SnBa2S4 [P21/c] by r2SCAN -> r2SCAN-BTE phonon thermal conductivity at room temperature, maximised over all directions 0.52 W/(m K)